First-principles data

Within HSE06, an amorphous Al2O3/bixbyite In2O3(001) heterostructure containing a near-interface N_O center with extra H (7.2 Å into the bixbyite In2O3 from interface 1) (remark: one site in one model; shallow levels aren't counted; the passivant doesn't stay bonded at the defect; a nearby site is lower; a lower state of another sort isn't counted; includes a wider rearrangement of the stack; a more oxidized form may be more stable; its depth differs with its charge) is found to have a stable charge state with the Fermi level at the valence band maximum of bixbyite In2O3 of 6 e.